DFT results

At the LDA level, Y3GaN4 (R-3m) shows an elastic tensor component C33 of 346.5 GPa and an elastic tensor component C44 of 87.52 GPa.

According to LAK, InGaSiO4 (C2/m) has a density of electronic states g(E) within roughly 0.4 eV on either side of the Fermi level of 0.141 states/eV per atom.

According to PET-OMat-S+D3(BJ) (machine-learned potential), CsKH2F4 (I422) ((001) biaxial strain, ε = +2.4%) has a V/N of 17.1 A^3/atom.

According to LDA, Nb6CoCu (Pm-3) (remark: doubtful: the average over energy may be far from the value at the Fermi level itself, and can even change the other way) has a density of electronic states g(E) within roughly 0.2 eV on either side of the Fermi level of 0.950 states/eV per atom.

According to PBE, Co2RuPdSi8 (Pmm2) has a formation energy per atom of -0.36 eV per atom.

At the MACE-MPA-0 (machine-learned potential) level, HfSnS4 (P-4m2) shows a lowest optical phonon frequency at Γ (imaginary shown as negative) of 49.53 1/cm.

At the AM05 level, Al3As2Sb (I-4m2) (uniaxially strained by -0.75% along [001]) shows a hole effective mass m_h* harmonically averaged over directions of 0.209 m0, a strain energy per atom of 0.286 meV per atom and a stress along the uniaxial loading direction (positive for tension) of -0.468 GPa.

At the LDA level, ditungsten nitride (P-31m) (remark: doubtful: it includes the strain energy of another functional's geometry) shows a formation energy per atom of -0.34 eV per atom. When W2N (Fm-3m) is measured, the formation enthalpy is -17.2 kcal/mol (298 K).

At the PBE+D3(BJ) level, chromium trioxide (Ama2) ((010) biaxial strain, ε = +1.6%) shows a computed electronic band gap of 1.96 eV. As measured, unstrained CrO3 (Ama2) has an optical gap of 2.0 eV.

At the PET-MAD-S 1.6+D3(BJ) (machine-learned potential) level, an atomically thin sheet of Hf2ZrS3Se3 (uniaxially strained by +2% along a shortest lattice vector, transverse dimensions unchanged) shows a strain energy per atom of 3.572 meV per atom and a σ_2D (uniaxial, tensile positive) of 1.403 N/m.

At the PBE level, Ba3WS6 (Fm-3m) shows a formation energy per atom of -1.25 eV per atom.

According to SCAN, BaSb2 (P21/m) ((001) biaxial strain, ε = -1.5%) has a computed electronic band gap of 0.00 eV.